DFT results

Task: estimate the PBEsol result for TiNi2Ag [Fm-3m].
Answer: lowest optical phonon frequency at Γ (imaginary shown as negative) 158.0 cm^-1

Task: estimate the PBE+D3(BJ) result for MoSSe [P63mc] (+0.75% biaxial strain in the (0001) plane).
Answer: lowest optical phonon frequency at Γ (imaginary shown as negative) 32.34 cm^-1 and average high-frequency dielectric constant 13.81

Q: What does MACE-MPA-0 (machine-learned potential) give for SnHfTe4 [No. 74]?
A: The lowest optical phonon frequency at Γ (imaginary shown as negative) is 20.14 cm^-1.

Task: estimate the MACE-MPA-0 (machine-learned potential) result for In4ZnCdO8 [No. 216].
Answer: lowest optical phonon frequency at Γ (imaginary shown as negative) 76.33 cm^-1

Q: What does PBEsol give for GeSiO4 [No. 65] (+2% biaxial strain parallel to (001), zero out-of-plane strain)?
A: The lowest optical phonon frequency at Γ (imaginary shown as negative) is 187.6 cm^-1.

Task: estimate the PET-OMat-S (machine-learned potential) result for Hg8S5Se3 [No. 156].
Answer: lowest optical phonon frequency at Γ (imaginary shown as negative) 13.95 cm^-1

Q: What does SevenNet-l3i5 (machine-learned potential) give for Hg4CI4 [I4/mmm]?
A: The lowest optical phonon frequency at Γ (imaginary shown as negative) is -211.8 cm^-1.

Q: What does PBE give for Cd2SeS [P-4m2] (+0.75% biaxial strain in the (001) plane)?
A: The lowest optical phonon frequency at Γ (imaginary shown as negative) is 49.04 cm^-1.